Q: What does HSE06 ΔSCF on r2SCAN+rVV10 geometries give for an N atom (in C12H29N3Ta; bonded to C and Ta, and to Hf of the surface) of the adsorbed product of the step O-H* + Ta(NtBu)(NEt2)3 → O-Ta(NtBu)(NEt2)2* + HNEt2 on hydroxylated (-111) surface of monoclinic HfO₂ with 2.3 terminal and 2.3 bridging OH groups per nm² (θ = 0.76 nm⁻²) (remark: its lab check passed, but had no case like this; the product may have lower forms)?
A: The N 1s BE (vs. E_vac of the adsorbate-free surface, one-point calibration to experiment) is 401.53 eV.

Q: What does PBEsol ΔSCF on r2SCAN+rVV10 geometries give for an N atom (in a molecule with no bond to the surface; bonded to H and 2 C) of intact adsorbed pyrrole on clean Cu(111) surface (θ = 1.14 nm⁻²) (remark: its lab check passed, but had no case like this; a charge-transfer final state, so the main line may lie higher)?
A: The N 1s binding energy (referenced to the Fermi level, calibrated to one measured line) is 400.44 eV.

Q: What does r2SCAN ΔSCF on r2SCAN+rVV10 geometries give for an N atom (in H5N2Si; bonded to H, N and Si) of the adsorbed product of the step O-SiH3* + N2H4 → O-SiH2(NHNH2)* + H2 (earlier: SiH3(NiPr2) binds at O-H and loses NiPr2 as HNiPr2) on α-cristobalite SiO2(101) with 4.9 single silanols per nm² (coverage 0.61 per nm²) (remark: its lab check passed, but had no case like this; the product may have lower forms)?
A: The N 1s BE (vs. E_vac of the adsorbate-free surface, one-point calibration to experiment) is 405.33 eV.

Task: estimate the r2SCAN ΔSCF on r2SCAN+rVV10 geometries result for an N atom (in C4H10N; bonded to H and C, and to Ti of the surface) of the adsorbed product of the step SiH2(NHtBu)2 → SiH2(NHtBu)* + NHtBu* on bare TiN(100) (coverage 0.86 per nm²) (remark: its lab check passed, but had no case like this; the program warned about the relaxation's electronic state; the product may have lower forms; the hole is probably overscreened in this small cell).
Answer: N 1s binding energy (referenced to the Fermi level, calibrated to one measured line) 397.70 eV, EB(N 1s) − EB(substrate N 1s) 0.48 eV and N 1s final-state shift vs. the substrate line 1.07 eV

Task: estimate the PBEsol ΔSCF on r2SCAN+rVV10 geometries result for a surface N atom (bonded to 2 H, and to O of the adsorbate; donating an H bond to N; 0.3 Å above the adsorbate-free surface's top heavy atom) beside reacted O2 (split into O (on Si) and H2NO (with NH2 from the slab, with no bond to the surface)) on (10-10) face of beta-Si₃N₄ bearing 4.5 NH₂ and 4.5 NH species per square nanometre (θ = 0.76 nm⁻²) (remark: its lab check passed, but had no case like this; other products may be lower; less sure, as electrons probably drifted into a level that the hole pulls down).
Answer: N 1s BE (vs. E_vac of the adsorbate-free surface, one-point calibration to experiment) 405.33 eV and EB(N 1s) − EB(substrate N 1s) 3.85 eV

Q: What does r2SCAN ΔSCF on r2SCAN+rVV10 geometries give for an N atom (in a molecule with no bond to the surface; bonded to 3 C; accepting an H bond from O) of intact adsorbed NMe3 on (OH + H)/Si(100)-(2×1) (one pair per dimer, all OH on one side of the row) (θ = 0.85 nm⁻²) (remark: the surface is metastable, as it has a lower form)?
A: The N 1s BE (vs. E_vac of the adsorbate-free surface, one-point calibration to experiment) is 404.53 eV.

Q: What does PBEsol ΔSCF on r2SCAN+rVV10 geometries give for a surface N atom (bonded to 3 H and Al; donating 2 H bonds to F, donating an H bond to N; 0.1 Å above the adsorbate-free surface's top heavy atom) beside intact adsorbed WF6 on (NH₂ + H)/AlN(10-10) (one Al-NH₂ bond per top Al, one N-H bond per top N) (θ = 1.08 nm⁻²) (remark: its lab check passed, but had no case like this; at best metastable, as a reacted form is lower; a bond of the surface opens)?
A: The N 1s BE (vs. E_vac of the adsorbate-free surface, one-point calibration to experiment) is 404.04 eV and the EB(N 1s) − EB(substrate N 1s) is 3.10 eV.